Simulation summary

At the ωB97M-V//ωB97X-D3(BJ) level, the gas-phase atomization of GeS to Ge + S (remark: not checked against measurements; an atom's spin-orbit lowering may be too small) shows a D_0 of 5.57 eV.
At the B2GP-PLYP-D3(BJ)//ωB97X-D3(BJ) level, the gas-phase dissociation GaMe2(O2CH) → GaMe(O2CH) + CH3 (remark: not checked against measurements) shows a D_0 of 3.30 eV.
At the ωB97M-V//ωB97X-D3(BJ) level, the reaction Re(OH)2(g) → Re(OH)(g) + OH(g) (remark: not checked against measurements; a ground state's spin is unsure) shows a D_0 of 4.57 eV.
At the PBE0-D3(BJ)//ωB97X-D3(BJ) level, the gas-phase atomization of RuO to Ru + O (remark: not checked against measurements; an atom's spin-orbit lowering may be too small) shows a D_0 of 4.67 eV.
According to PBE0-D3(BJ)//ωB97X-D3(BJ), the gas-phase dissociation Cu(N2) → Cu + N2 (remark: not checked against measurements) has a D_0 of 0.02 eV.
At the PBE0-D3(BJ)//ωB97X-D3(BJ) level, the gas-phase dissociation ZnMe(OCH2CF3) → ZnMe + OCH2CF3 (remark: not checked against measurements) shows a D_0 of 3.78 eV.
At the B2GP-PLYP-D3(BJ)//ωB97X-D3(BJ) level, I atom loss from gaseous MoO2I2 to form MoO2I (remark: not checked against measurements) shows a D_0 of 3.20 eV.
At the PBE0-D3(BJ)//ωB97X-D3(BJ) level, F atom loss from gaseous PF4 to form PF3 (remark: not checked against measurements) shows a D_0 of 2.47 eV.
According to PBE0-D3(BJ)//ωB97X-D3(BJ), the gas-phase bond fission Si2F6 → 2 SiF3 (parent molecule: hexafluorodisilane) (remark: not checked against measurements) has a D_0 of 3.53 eV.
According to B2GP-PLYP-D3(BJ)//ωB97X-D3(BJ), CF3CF=CH2 → CF3CFCH + H (gas phase) (parent molecule: 2,3,3,3-tetrafluoropropene) (remark: not checked against measurements) has a D_0 of 4.89 eV.
According to CCSD(T)//ωB97X-D3(BJ), Cl atom loss from gaseous CFCl2 to form CFCl (remark: not checked against measurements) has a D_0 of 2.43 eV.
According to ωB97M-V//ωB97X-D3(BJ), the gas-phase dissociation Nb(NtBu)Br3 → NbBr3 + NtBu (remark: not checked against measurements; the double hybrid and the other functionals disagree) has a D_0 of 5.47 eV.